First-principles data

yttrium rhodium tin boride (Y3Rh9Sn3B2) in P-62m
functional: r2SCAN
unscreened free-carrier plasma energy ħω_p: 3.08 eV
unscreened plasma energy (minimum over polarisation directions): 2.27 eV
lowest bulk plasmon energy: 12.20 eV
αs (opaque sample): 46 %
daylight transmittance of a 10 nm film: 24 %
width of the energy range where the principal components of Re ε differ in sign: 0.00 eV